Calculated properties

We ran PBEsol0 on a neutral Zn interstitial in Cd3Zn5S4Se4 [P3m1] (48-atom cell) and found that its calculated electronic gap between occupied and empty levels is 1.422 eV.

We ran DD-r²SCANH on V substituting for Nb in B-Nb2O5 [C2/c] (12.5% V) and found that its calculated maximum gap around the Fermi energy is 4.227 eV and its calculated electronic gap between occupied and empty levels is 4.227 eV. As measured, undoped Nb2O5 (amorphous) has a band gap of 3.4 eV.

When a cubic CuPtSb(110) slab [F-43m, No. 216] (thickness t = 6.4 Å) is calculated with HSE06 (remark: doubtful: it includes the strain energy of another functional's geometry), the γ<sub>surf</sub> is 0.93 J/m².

We ran MACE-MPA-0 (machine-learned potential) on the (100) surface of Zr4NiCu [I422] (9.8 Å film) and found that its γ<sub>surf</sub> is 1.70 J/m².

When a film, in (100) orientation, of TiIrAl<sub>2</sub> (thickness ≈ 8 Å) is calculated with r2SCAN, the average DOS within approximately ±0.2 eV of the Fermi level is 0.443 states/eV per atom.

When orthorhombic Ag<sub>5</sub>Cu<sub>4</sub> [Fmmm, No. 69] is calculated with PBEsol, the minimum optical phonon frequency ω<sub>min</sub> at the Γ point (imaginary modes negative) is 49.81 cm⁻¹.

We ran HSE06 on a tetragonal Y<sub>4</sub>Ag<sub>3</sub>Zn(110) slab [P4/mmm, No. 123] (thickness t = 10.1 Å) and found that its average DOS within approximately ±0.2 eV of the Fermi level is 0.754 states/eV per atom.

When the Co<sub>Al</sub> defect in hexagonal close-packed Al (sublattice concentration 1/36) is calculated with PBEsol, the substitution energy is -0.40 eV.

We ran PBEsol on the Cu<sub>Ni</sub> defect in cubic V<sub>7</sub>Ni [Im-3m, No. 229] (sublattice concentration 1/4) and found that its substitution energy is 0.83 eV.

We ran r²SCAN+SOC on the Bi<sub>Nb</sub> defect in tetragonal Nb<sub>4</sub>O<sub>5</sub> [P4<sub>2</sub>/nmc, No. 137] (sublattice concentration 1/16) and found that its average DOS within approximately ±0.4 eV of the Fermi level is 0.309 states/eV per atom.

When the Ru<sub>Be</sub><sup>0</sup> defect (site 1 of 2) in hexagonal Be<sub>2</sub>Ru [P6<sub>3</sub>/mmc, No. 194] (36 atoms/cell) is calculated with LDA, the average DOS within approximately ±0.4 eV of the Fermi level is 0.647 states/eV per atom.

We ran PBEsol on the (100) surface of Sc2Ti2Sn2O [I4/mmm] (6.2 Å film) and found that its work function φ is 3.71 eV.